| formula | symmetry | case | functional | remark | result | lab value |
|---|---|---|---|---|---|---|
| ordered Cd0.5Hg0.5Se0.5Te0.5 | Pmm2, #25 | -3% biaxial strain in the (001) plane | PBEsol+SOC | doubtful: so small a gap may close between the k-points | calculated band-gap energy 0.0 eV | - |
| P4Te3 | R-3m | - | rVV10 | - | cell volume per atom 24 Å³/atom | - |
| Al4As3Sb | R3m | +3.6% biaxial strain in the (10-10) plane, other dimensions held | GGA-PBEsol | - | energy relative to the unstrained structure 29.08 meV per atom; avg. in-plane stress (+ = tension) 4.932 GPa | - |
| anti-CdCl2-type Cs2O | R-3m, #166 | - | SevenNet-l3i5+D3(BJ) (machine-learned potential) | - | heat of formation -1.1 eV per atom | formation enthalpy -82.2 kcal/mol |
| YAlN2 | R-3m | - | GGA-PBE | - | cell volume per atom 12 Å³/atom | - |
| intermetallic Ag6InAu | P4/mmm, #123 | - | PET-OMAD-S (machine-learned potential) | - | bulk elastic modulus 112 GPa | - |
| intermetallic Au4SnIn | R3, #146 | at 8 GPa | PET-MAD-S 1.6 (machine-learned potential) | - | cell volume per atom 19 Å³/atom | - |
| Mn2ZrTiO6 | R3 | - | SevenNet-0 (machine-learned potential) | not the ground state | cell volume per atom 12 Å³/atom | - |
| lanarkite (Pb2SO5) | - | - | HSE06@PBE | - | calculated band-gap energy 4.3 eV | - |
| BAlSb2 | P3m1, #156 | - | GGA-PBE | - | calculated band-gap energy 0.0 eV | - |
| Mo | - | - | PBE+SOC | - | DOS within ~0.2 eV of EF 0.632 states/eV per atom; Fermi-surface average of vF 7.753 10⁵ m/s | - |
| In3Ga3Al2Sb8 | P3m1 | - | PET-OMat-S (machine-learned potential) | - | elastic stiffness c44 18.77 GPa | - |
| MgZn4O8 (magnesium zinc oxide) | F-43m, #216 | - | revPBE | doubtful: it includes the strain energy of another functional's geometry | heat of formation -0.6 eV per atom | - |
| SrPbRu2O6 (strontium lead ruthenium oxide) | Pmma, #51 | Pmma order with 67% unlike pairs | GGA-PBEsol | - | magnetization M 0.3 Bohr magnetons per atom | - |
| ordered Hf0.5Ti0.5SSe | - | free-standing 2D crystal, -0.8% biaxial strain in its plane | HSE03 | - | calculated smallest valence-to-conduction band gap at the same k-point 0.625 eV | - |
| TeO2 | P42/mnm, #136 | - | PW91 | doubtful | DOS within ~0.2 eV of EF 0.039 states/eV per atom | - |
| Sn2Ge5Si | Aem2 | - | r²SCAN | doubtful: it includes the strain energy of another functional's geometry | energy difference ΔE with respect to the I-4 ordered configuration 7.200 meV per atom | - |
| CoPdSi2 | P21 | - | PET-OMat-S (machine-learned potential) | - | cell volume per atom 13 Å³/atom | - |
| ordered BaZr0.5Ti0.5O3 | P4/mmm, #123 | - | WC | - | calculated smallest valence-to-conduction band gap at the same k-point 1.959 eV | - |
| MgO | Fm-3m | +2% biaxial strain in the (001) plane | GGA-PBE | - | electron effective mass m* 0.33 m_0 | - |
| GaBiAsSb | R3m, #160 | - | MACE-MPA-0 (machine-learned potential) | - | elastic stiffness c44 22.72 GPa; Voigt-Reuss-Hill Poisson ratio ν_VRH 0.346; aggregate compressional wave velocity VP 2.724 km/s; transverse wave speed cT in a polycrystalline solid 1.321 km/s; Debye temperature from elastic constants 149.7 K | - |
| CdSnMgO3 | P4mm | - | PBE+D3(BJ) | - | mass density 5.945 g cm⁻³; average nearest-neighbor distance ⟨dNN⟩ 2.126 Å; lattice constant a 3.964 Å; unit cell dimension c 10.79 Å; Mg-site bond length averaged over the 4 nearest neighbours 1.995 Å | - |
| intermetallic Ru2Co2PdNi3 | Pmm2, #25 | - | GGA-PBEsol | - | DOS within ~0.2 eV of EF 1.599 states/eV per atom; electron spin polarization in an energy window around EF -9.50 %; highest spin moment of any atom 1.381 μB | - |
| monoclinic HfO2 | P21/c, #14 | -1.5% biaxial strain in the (100) plane, other dimensions held | GGA-PBE | doubtful | hole effective mass (harmonic mean over directions) 2.571 m_0 | - |